Computed values

GaIrLiNi (F-43m) by HSE06 => atomic volume 12.1 A^3/atom
AgAlSe4Ti (I-4) by r²SCAN => strong-absorption onset (α = 10 μm⁻¹) 1.937 eV, reflectivity at 589 nm 35.28 %, n at 589 nm 3.666, extinction coefficient at 589 nm 0.941, n at 193 nm 1.885, extinction coefficient at 193 nm 1.459
Al4AuCuSc6 (I4/mmm) by r²SCAN => DOS near EF (about ±0.4 eV) 0.625 states/eV per atom, Hill shear modulus 43.17 GPa, E_VRH 111.3 GPa, C11 173.8 GPa, C12 20.16 GPa, C13 75.86 GPa
AuMgPtTa (P4mm) by r2SCAN+rVV10 (remark: doubtful: it includes the strain energy of another functional's geometry) => formation energy per atom -0.52 eV per atom
Fe6MnNi (Pmm2) by r²SCAN => total magnetic moment per atom 2.57 μB/atom
Co3Ir (P-6m2) by PBEsol (remark: not the ground state) => total magnetic moment per atom 1.22 μB/atom
CoPtRhV (Pmmm) by RPA@PBEsol (remark: doubtful: it includes the strain energy of another functional's geometry) => formation energy per atom -0.37 eV per atom
Cu2Se2TeTi (Imm2), (001) in-plane biaxial strain of -3% by LDA (remark: doubtful: the gap is so narrow that the bands may be inverted) => effective mass of electrons 0.91 m₀
Ba7C2Y3 (Cmmm), same cell size and shape as Ba7Y3O2 by PBEsol => calculated bandgap energy 0.00 eV
KP2Pb2Rb (P3m1) by MGGAC => hole effective mass (harmonic mean over directions) 0.575 m₀
HfNaTe4Ti (Cm) by HSE06 => DOS near EF (about ±0.2 eV) 0.455 states/eV per atom
CaPb2Te3 (Immm), +1% axial strain in the [010] direction by HSE06 => calculated minimum direct band gap 1.876 eV